{"formula": "2H-phase WS2 (P63/mmc) with 4.17% Os-for-W substitution (dopant concentration 7.7×10²⁰ cm⁻³)", "case": "bulk layered crystal, periodic array of neutral dopants, at the undoped r2SCAN+rVV10 lattice, site symmetry mm2", "xc": "r2SCAN+rVV10", "remark": "not checked against measurements", "mean bond distance between the osmium atom and its first neighbours [Å]": 2.386, "smallest interatomic separation between Os and its nearest neighbors (NN) [Å]": 2.325, "longest bond distance from Os to its first coordination shell [Å]": 2.416, "shift of Os away from its nominal lattice site [Å]": 0.29, "⟨dNN⟩ of the replaced atom in the pure host [Å]": 2.409, "average linear lattice strain if the cell were allowed to relax [%]": 0.037}